1. Ru occupying Cu sites at the (211) twin boundary of θ-CuAl₂, one solute per 0.74 nm² of GB, occupying the Cu site that is most compressed: DFT-r2SCAN (remark: not checked against measurements) segregation energy from a substitutional site in bulk CuAl2 (negative if bound) 0.18 eV